First-principles data

At the CCSD(T)//ωB97X-D3(BJ) level, the gas-phase conversion of NbCl5 to Nb(CH3CH2O)Cl4 via protonolysis by CH3CH2OH with release of HCl (remark: the same calculation in ωB97M-V missed its lab check on transition metals' reaction enthalpies) shows a ΔHr(T = 298 K) of -48.3 kJ/mol.
At the PW6B95-D3(BJ)//ωB97X-D3(BJ) level, the gas-phase protolysis TaH3Cp2 + HI → TaH3CpI + CpH (remark: the same calculation in ωB97M-V missed its lab check on transition metals' reaction enthalpies) shows a ΔHr(T = 298 K) of 86.9 kJ/mol.
According to PW6B95-D3(BJ)//ωB97X-D3(BJ), the gas-phase silylation Ir(EtCp)(CO)2 + SiH4 → Ir(SiH3)(CO)2 + EtCpH (EtCpH: 1-ethylcyclopentadiene) (remark: not checked against measurements) has a ΔHr(T = 298 K) of 144.8 kJ/mol.
At the PW6B95-D3(BJ)//ωB97X-D3(BJ) level, the ligand-exchange pathway from MoHCl3 + BH3 to MoH2Cl2 + BH2Cl in the gas phase (remark: not checked against measurements) shows a ΔHr(T = 298 K) of 43.4 kJ/mol.
At the PW6B95-D3(BJ)//ωB97X-D3(BJ) level, the homogeneous gas reaction in which Pt(CH3)2(CO)2 oxidatively adds Cl2 to afford Pt(CH3)2Cl2(CO)2 (remark: the same calculation in ωB97M-V missed its lab check on transition metals' reaction enthalpies) shows a ΔHr(T = 298 K) of -141.2 kJ/mol.
According to PW6B95-D3(BJ)//ωB97X-D3(BJ), the gas-phase silylation Ir(acac)3 + SiH4 → Ir(SiH3)(acac)2 + Hacac (Hacac: acetylacetone (enol), acac: acetylacetonate) (remark: not checked against measurements) has a ΔHr(T = 298 K) of 1.4 kJ/mol.
At the ωB97M-V//ωB97X-D3(BJ) level, the gas-phase protolysis of Ir(hfac)(CO)2 by CH3OH to Ir(CH3O)(CO)2 + H(hfac) (Hhfac: hexafluoroacetylacetone (enol), hfac: hexafluoroacetylacetonate) (remark: this method missed its lab check on transition metals' reaction enthalpies) shows a ΔHr(T = 298 K) of 152.0 kJ/mol, a Gibbs free energy of reaction at 100 °C and 1 bar of 136.9 kJ/mol, a Gibbs free energy of reaction at 200 °C and 1 bar of 132.7 kJ/mol, a Gibbs free energy of reaction at 300 °C and 1 bar of 128.6 kJ/mol and a Gibbs free energy of reaction at 400 °C and 1 bar of 124.5 kJ/mol.
According to CCSD(T)//ωB97X-D3(BJ), the gas-phase addition MoOCl4 + HCOOH → Mo(HCOO)(OH)Cl4 (remark: not checked against measurements; a species has a lower, rearranged form) has a ΔHr(T = 298 K) of 96.7 kJ/mol.